First-principles data

Ge₁₁Si (space group P3m1, trigonal), neutral vacant Ge site (Va_Ge) (site 5 of 11), supercell of 48 atoms
functional: PBE0
remark: doubtful: the moment doesn't fit the electron count, so bands are partly filled on this k-mesh
calculated ε(lowest unoccupied) − ε(highest occupied): 0.000 eV
total magnetization of the cell: 0.997 μB
maximum local spin moment: 0.227 μB

Cd₃SSeTe (space group P1, triclinic), As incorporated on the Te sublattice (As_Te) (site 1 of 2), 1/4 substitution
functional: PBEsol+D3
remark: doubtful: it includes the strain energy of another functional's geometry
substitution energy: 1.0 eV

LaYRu6Si4 (space group P6/mmm)
functional: PET-MAD-S 1.6 (machine-learned potential)
frequency of the highest optical mode at Γ in the computed cell: 436.3 cm⁻¹

VTiCN (space group R3m), (11-20) surface, 5.8 Å film
functional: PET-OMat-S (machine-learned potential)
surface energy γ: 2.6 J m⁻²

Ca₄Ba₂LiNaN₂ (space group Amm2, orthorhombic)
functional: GGA-PBEsol
mean separation ⟨d⟩ between calcium and its 2 closest neighbors: 2.356 Å

E-phase NiTiSi(001), 13.9-Å-thick slab
functional: GGA-PBEsol
work function Φ: 4.0 eV

indium gallium phosphide In₃Ga₂P₅ (space group I4̄m2, tetragonal)
functional: PET-OMAD-S (machine-learned potential)
atomic volume: 23 A^3/atom

Cu₂SeTe (space group Pmm2, orthorhombic), In incorporated on the Cu sublattice (In_Cu) (8-fold site), 1/16 substitution
functional: PBE+D3(BJ)
remark: doubtful
substitution energy: -0.2 eV

cobalt nickel titanium oxide CoNiTi₂O₆ (space group R3, rhombohedral)
functional: HSE03
remark: not the ground state
maximum local spin moment: 2.581 μB

In₂SeS (space group P6̄m2, hexagonal), Si incorporated on the In sublattice (Si_In) (next to 1 In and 3 Se), doped with 6.25% silicon and biaxially strained by +0.8% in the (0001) plane
functional: PBE+D3(BJ)
lattice parameter a: 3.976 Å
c: 16.20 Å
avg. dopant–NN distance (4 neighbors): 2.442 Å
relative change in volume per atom: -0.769 %

gallium aluminum oxide GaAlO₃ (space group Cm, monoclinic)
functional: GGA-PBEsol
lattice parameter a: 12.04 Å
b-axis lattice constant: 2.984 Å
c: 5.738 Å
angle between the a and c axes of the conventional cell: 103.9 degrees

titanium niobium nitride TiNbN₂ (space group P6̄m2, hexagonal), (112̄0) facet, 4.4-Å-thick slab
functional: GGA-PBEsol
mean NN distance: 2.026 Å
geometric slab thickness excluding atomic radii: 2.775 Å
shortest interatomic distance d_min: 1.954 Å